Within PBE, Sb2O3 (antimony trioxide) (P42/nmc) is found to have a D_calc of 5.39 g/cm3, an energy relative to the most stable decomposition products of 43 meV atom⁻¹ and a cohesive energy of the solid of 4.19 eV atom⁻¹. Experimentally, Sb2O3 (orthorhombic (valentinite), Pccn) has a density of 5.67 g/cm³ (298 K). Experimentally, Sb2O3 (phase not stated) has a cohesive energy of 4.14 eV per atom (heats of formation). FeO6Re2 (P42/mnm) was studied in r2SCAN, where its D_calc equals 9.18 g/cm3, its cohesive energy of the solid equals 5.71 eV atom⁻¹ and its density of states at the Fermi level equals 0.315 per eV per atom. Within r2SCAN, ScF3 (scandium fluoride) (Fd-3m) (non-spin-polarized) is found to have a D_calc of 2.10 g/cm3 and a cohesive energy of the solid of 5.90 eV atom⁻¹. In the lab, ScF3 (Pm-3m) shows a density of 2.5 g/cm³ and a cohesive energy of 5.86 eV per atom (heats of formation). Within PBE, Cs2NiCl6 (Fm-3m) is found to have a D_calc of 3.11 g/cm3, an energy relative to the most stable decomposition products of -35 meV atom⁻¹ and a cohesive energy of the solid of 2.87 eV atom⁻¹. Within r2SCAN, picotpaulite (Fe2S3Tl) is found to have a D_calc of 5.02 g/cm3. In experiments on Fe2S3Tl (picotpaulite), the density is 5.23 g/cm³. Within r2SCAN+rVV10, AlCsO6Ti2 (P-1) is found to have a D_calc of 4.20 g/cm3 and a cohesive energy of the solid of 6.34 eV atom⁻¹. Within r2SCAN, CaH4Rb2 (I4/mmm) is found to have a D_calc of 2.41 g/cm3, an energy relative to the most stable decomposition products of 4 meV atom⁻¹ and a cohesive energy of the solid of 2.28 eV atom⁻¹. Bi2LiPdSn2 (F222) was studied in PBE, where its D_calc equals 8.98 g/cm3, its energy relative to the most stable decomposition products equals 87 meV atom⁻¹, its cohesive energy of the solid equals 3.02 eV atom⁻¹ and its density of states at the Fermi level equals 0.48 per eV per atom. Rb2SiF6 (rubidium hexafluorosilicate) (Fm-3m) was studied in r2SCAN, where its D_calc equals 3.50 g/cm3, its energy relative to the most stable decomposition products equals -85 meV atom⁻¹ and its cohesive energy of the solid equals 4.69 eV atom⁻¹. Experimentally, it has a density of 3.332 g/cm³ (293 K). FeLi2O3 (C2/m) was studied in r2SCAN+U, where its D_calc equals 4.03 g/cm3. CsTe2Y (R-3m) was studied in r2SCAN+rVV10, where its D_calc equals 5.09 g/cm3, its energy relative to the most stable decomposition products equals -88 meV atom⁻¹ and its cohesive energy of the solid equals 4.20 eV atom⁻¹. Within r2SCAN+rVV10, AgBr2Rb (R-3m) (non-spin-polarized) is found to have a D_calc of 3.15 g/cm3 and a cohesive energy of the solid of 2.78 eV atom⁻¹. Within PBE, CaK2Te2 (Ibam) is found to have a D_calc of 2.82 g/cm3, an energy relative to the most stable decomposition products of 62 meV atom⁻¹ and a cohesive energy of the solid of 2.92 eV atom⁻¹. Within r2SCAN+rVV10, CdK3Tl12 (Fm-3) is found to have a D_calc of 8.77 g/cm3, a cohesive energy of the solid of 2.05 eV atom⁻¹ and a density of states at the Fermi level of 0.578 per eV per atom. BiFeO3 (bismuth ferrite) (I213) was studied in r2SCAN+U, where its D_calc equals 6.91 g/cm3 and its energy relative to the most stable decomposition products equals 283 meV atom⁻¹. Measurements on BiFeO3 (rhombohedral R3c) find a density of 8.33 g/cm³ (powder, X-ray density, XRD Rietveld). Cr2O(PO4) (C2/c) was studied in r2SCAN+U, where its D_calc equals 3.99 g/cm3 and its energy relative to the most stable decomposition products equals 38 meV atom⁻¹.